MnP-type tungsten monophosphide(001) surface (Pnma, orthorhombic), d_slab = 6.2 Å by PET-OMat-S (machine-learned potential) → surface energy 2.0 J/m2
A15 Nb₃Ga, Zn-on-Ga substitution, 1/8 substitution by PBEsol → lattice constant a 5.114 Å, mean distance from the doped site to its 12 nearest neighbours 2.864 Å, change in volume per atom -0.091 %